DFT results

substitutional Sb at a top-layer Al site of the Al/Ru-terminated RuAl(110) surface was studied in RPBE on rescaled rev-vdW-DF2 geometries (remark: the same calculation in rev-vdW-DF2 missed its lab check on pure metals), where its E_form(Sb_Al) with respect to SbH₃(g) − 3/2 H₂(g) and solid Al equals -1.26 eV and its solute segregation energy (zero at the corresponding site 4.2 Å deep, negative where this site is more stable) equals -1.37 eV.
an Hf atom occupying an Ta site in amorphous Cu₅₀Ta₅₀ (averaged over the different sites) was studied in r2SCAN (remark: not checked against measurements; a learned potential made the glass; only 2 sites gave a value), where its substitution energy with bulk Hf and bulk Ta as reference states equals -0.04 eV.
one rhodium atom incorporated on the titanium sublattice of Al₃Ti at 4.0 Å below the aluminum-terminated (110) face was studied in RPBE on rescaled rev-vdW-DF2 geometries (remark: the same calculation in rev-vdW-DF2 missed its lab check on pure metals), where its substitutional formation energy E_form (Rh supplied by solid rhodium, Ti removed to solid titanium) equals -0.53 eV.
one palladium atom incorporated on the tantalum sublattice of TaSi₂ at 0.8 Å below the silicon-terminated (101̄2) face was studied in RPBE on rescaled rev-vdW-DF2 geometries (remark: the same calculation in rev-vdW-DF2 missed its lab check on pure metals), where its substitutional formation energy E_form (Pd supplied by solid palladium, Ta removed to solid tantalum) equals 0.50 eV and its solute segregation energy (zero at the corresponding site 4.2 Å deep, negative where this site is more stable) equals -1.31 eV.
Within rev-vdW-DF2, a single substitutional Nb impurity in the surface plane of Ti(0001) (remark: this method missed its lab check on pure metals; magnetic, but relaxed without spin) is found to have a substitutional formation energy E_form (Nb supplied by solid niobium, Ti removed to solid titanium) of 0.38 eV.
Pt on Ta's site in amorphous Ta50C25N25 (mean over sites) was studied in PBEsol on r2SCAN geometries (remark: not checked against measurements; a learned potential made the glass), where its substitution energy with bulk Pt and bulk Ta as reference states equals 1.77 eV.
a single S_Si substitution in the top atomic plane of the Si-terminated (021) surface of C49-TiSi₂ (a < c < b axis convention) was studied in rev-vdW-DF2 (remark: this method missed its lab check on pure metals; the real surface would probably be partly covered by its own adatoms), where its ΔE for host + H₂S(g) → host with S replacing one Si + H₂(g) + Si(s) equals -1.71 eV and its solute segregation energy (zero at the corresponding site 5.4 Å deep, negative where this site is more stable) equals -1.88 eV.
Within RPBE on r2SCAN geometries, an La atom occupying an Ti site in amorphous TiB₂ (averaged over the different sites) (remark: not checked against measurements; a learned potential made the glass) is found to have a substitution energy with bulk La and bulk Ti as reference states of 3.25 eV.
Within r2SCAN+rVV10 on rescaled rev-vdW-DF2 geometries, substitutional Sc on one Si site 2.5 Å below the Si-terminated (112) surface of tetragonal MoSi₂ (remark: the same calculation in rev-vdW-DF2 missed its lab check on pure metals) is found to have a substitutional formation energy E_form (Sc supplied by solid scandium, Si removed to solid silicon) of 0.73 eV and a solute segregation energy (zero at the corresponding site 4.4 Å deep, negative where this site is more stable) of -0.17 eV.
Zn substituting for one N atom in the outermost layer of the TiN(100) surface (relaxed Zn position: off-site) was studied in BEEF-vdW on rescaled rev-vdW-DF2 geometries (remark: the same calculation in rev-vdW-DF2 missed its lab check on pure metals; run without spin, though it may be magnetic), where its energy to substitute Zn for N, with Zn from Zn(s) and N released as gaseous NH₃ minus 3/2 H₂ equals 2.25 eV and its solute segregation energy (zero at the corresponding site 4.3 Å deep, negative where this site is more stable) equals -3.95 eV.
Within RPBE on rescaled rev-vdW-DF2 geometries, a substitutional Zr impurity at a lattice site 2.5 Å beneath the (110) surface of Cu (remark: the same calculation in rev-vdW-DF2 missed its lab check on pure metals) is found to have a substitutional formation energy E_form (Zr supplied by solid zirconium, Cu removed to solid copper) of 0.13 eV and a solute segregation energy (zero at the corresponding site 3.7 Å deep, negative where this site is more stable) of -0.31 eV.
Within RPBE on r2SCAN geometries, an Ta atom occupying an W site in amorphous Ta₄₀W₃₅Si₂₅ (averaged over the different sites) (remark: not checked against measurements; a learned potential made the glass; only 2 sites gave a value) is found to have a substitution energy with bulk Ta and bulk W as reference states of -0.27 eV.
Ir in place of one Al atom 1.1 Å below the Al-terminated Al3Ta(110) surface was studied in rev-vdW-DF2 (remark: this method missed its lab check on pure metals), where its substitutional formation energy E_form (Ir supplied by solid iridium, Al removed to solid aluminum) equals -0.15 eV and its solute segregation energy (zero at the corresponding site 4.0 Å deep, negative where this site is more stable) equals -0.72 eV.
S substituting for one Si atom at a depth of 1.6 Å in Ni/Si-terminated NiSi(010) (indexed with b < a < c) was studied in RPBE on rescaled rev-vdW-DF2 geometries (remark: the same calculation in rev-vdW-DF2 missed its lab check on pure metals; metastable, as the impurity lies lower away from the site), where its ΔE for host + H₂S(g) → host with S replacing one Si + H₂(g) + Si(s) equals 1.28 eV and its solute segregation energy (zero at the corresponding site 5.0 Å deep, negative where this site is more stable) equals -0.15 eV.
one indium atom incorporated substitutionally on the tantalum sublattice 3.7 Å beneath the epsilon-TaN(101̄1) surface terminated by nitrogen was studied in rev-vdW-DF2 (remark: this method missed its lab check on pure metals; metastable, as a structure with a displaced host atom lies lower), where its E_form(In_Ta) with respect to InH₃(g) − 3/2 H₂(g) and solid Ta equals 3.13 eV.
Within r2SCAN, an Pd atom occupying an Ta site in amorphous Ni₅₀Ta₅₀ (averaged over the different sites) (remark: not checked against measurements; a learned potential made the glass; only 2 sites gave a value) is found to have a substitution energy with bulk Pd and bulk Ta as reference states of -0.46 eV.
Within r2SCAN+rVV10 on rescaled rev-vdW-DF2 geometries, H in place of one Ir atom in the top plane of the Ir(100) surface (H sits at the side of the vacancy, whose formation is included) (remark: the same calculation in rev-vdW-DF2 missed its lab check on pure metals; the real surface reconstructs, unlike this one; metastable, as the impurity lies lower away from the site) is found to have an E_f(H_Ir) with μ_H = ½ E(H₂, g) and μ_Ir from bulk Ir of 0.79 eV and a solute segregation energy (zero at the corresponding site 3.8 Å deep, negative where this site is more stable) of -1.22 eV.
a substitutional As impurity at a lattice site 0.3 Å beneath the (101̄1) surface of Ru was studied in r2SCAN+rVV10 on rescaled rev-vdW-DF2 geometries (remark: the same calculation in rev-vdW-DF2 missed its lab check on pure metals), where its E_form(As_Ru) with respect to AsH₃(g) − 3/2 H₂(g) and solid Ru equals -2.11 eV and its solute segregation energy (zero at the corresponding site 4.4 Å deep, negative where this site is more stable) equals -2.25 eV.
a substitutional Al impurity at a lattice site 3.1 Å beneath the (100) surface of W was studied in RPBE on rescaled rev-vdW-DF2 geometries (remark: the same calculation in rev-vdW-DF2 missed its lab check on pure metals), where its substitutional formation energy E_form (Al supplied by solid aluminum, W removed to solid tungsten) equals 0.00 eV and its solute segregation energy (zero at the corresponding site 4.6 Å deep, negative where this site is more stable) equals -0.46 eV.
Within rev-vdW-DF2, Al-terminated γ-TiAl(110) with one Al atom replaced by H at a depth of 5.5 Å (indices of the four-atom cell, H sits at the side of the vacancy, whose formation is included) (remark: this method missed its lab check on pure metals) is found to have an E_f(H_Al) with μ_H = ½ E(H₂, g) and μ_Al from bulk Al of 1.99 eV.
a substitutional Sc impurity at a lattice site 3.9 Å beneath the (100) surface of Pd was studied in BEEF-vdW on rescaled rev-vdW-DF2 geometries (remark: the same calculation in rev-vdW-DF2 missed its lab check on pure metals), where its substitutional formation energy E_form (Sc supplied by solid scandium, Pd removed to solid palladium) equals -3.72 eV.
Within BEEF-vdW on rescaled rev-vdW-DF2 geometries, substitutional Sc on one Si site 2.5 Å below the Si-terminated (112) surface of tetragonal WSi₂ (remark: the same calculation in rev-vdW-DF2 missed its lab check on pure metals) is found to have a substitutional formation energy E_form (Sc supplied by solid scandium, Si removed to solid silicon) of 0.82 eV and a solute segregation energy (zero at the corresponding site 4.4 Å deep, negative where this site is more stable) of -0.25 eV.
substitutional Mo at a top-layer Al site of the Al-terminated NiAl(100) surface was studied in r2SCAN+rVV10 on rescaled rev-vdW-DF2 geometries (remark: the same calculation in rev-vdW-DF2 missed its lab check on pure metals; the clean slab may be magnetic), where its substitutional formation energy E_form (Mo supplied by solid molybdenum, Al removed to solid aluminum) equals 2.18 eV.
Ga in place of one Si atom 2.6 Å below the Si/Ti-terminated Ti5Si3(0001) surface was studied in BEEF-vdW on rescaled rev-vdW-DF2 geometries (remark: the same calculation in rev-vdW-DF2 missed its lab check on pure metals), where its E_form(Ga_Si) with respect to GaH₃(g) − 3/2 H₂(g) and solid Si equals -0.46 eV and its solute segregation energy (zero at the corresponding site 5.1 Å deep, negative where this site is more stable) equals -0.04 eV.
Within PBEsol on r2SCAN geometries, an Be atom occupying an Ta site in amorphous Ta₅₀N₃₂O₁₈ (averaged over the different sites) (remark: not checked against measurements; a learned potential made the glass) is found to have a substitution energy with bulk Be and bulk Ta as reference states of 0.40 eV.
Within r2SCAN, an Ag atom occupying an W site in amorphous W₆₄B₂₀N₁₆ (averaged over the different sites) (remark: not checked against measurements; a learned potential made the glass) is found to have a substitution energy with bulk Ag and bulk W as reference states of 2.16 eV.
Within r2SCAN, an Y atom occupying an Ti site in amorphous TiB₂ (averaged over the different sites) (remark: not checked against measurements; a learned potential made the glass) is found to have a substitution energy with bulk Y and bulk Ti as reference states of 1.72 eV.
Within r2SCAN, an Pd atom occupying an Ta site in amorphous TaB₂ (averaged over the different sites) (remark: not checked against measurements; a learned potential made the glass) is found to have a substitution energy with bulk Pd and bulk Ta as reference states of 1.76 eV.
Zr in place of one Al atom 4.1 Å below the Al/Co-terminated CoAl(110) surface was studied in r2SCAN+rVV10 on rescaled rev-vdW-DF2 geometries (remark: the same calculation in rev-vdW-DF2 missed its lab check on pure metals; the slab may have a lower magnetic state), where its substitutional formation energy E_form (Zr supplied by solid zirconium, Al removed to solid aluminum) equals 1.22 eV.
an La atom occupying an Ni site in amorphous Ni₅₀Zr₅₀ (averaged over the different sites) was studied in RPBE on r2SCAN geometries (remark: not checked against measurements; a learned potential made the glass; only 2 sites gave a value), where its substitution energy with bulk La and bulk Ni as reference states equals 2.67 eV.
a single substitutional Pd impurity in the surface plane of Rh(110) was studied in rev-vdW-DF2 (remark: this method missed its lab check on pure metals), where its substitutional formation energy E_form (Pd supplied by solid palladium, Rh removed to solid rhodium) equals -0.33 eV and its solute segregation energy (zero at the corresponding site 5.2 Å deep, negative where this site is more stable) equals -0.61 eV.
Within RPBE on r2SCAN geometries, an B atom occupying an Mo site in amorphous Mo₂C (averaged over the different sites) (remark: not checked against measurements; a learned potential made the glass) is found to have a substitution energy with bulk B and bulk Mo as reference states of 0.82 eV.